Computed values

Crystal	Functional	Remark	Thermochemical threshold at 0 K [eV]
gas-phase dissociative ionization e⁻ + Hf(MeCp)(NMe2)3 → Hf(MeCp)(NMe2)2 + NMe2⁺ + 2 e⁻	r2SCAN-D4//ωB97X-D3(BJ)	not checked against measurements; a ground state's spin is unsure; the ion is taken intact, though it has a lower isomer	12.26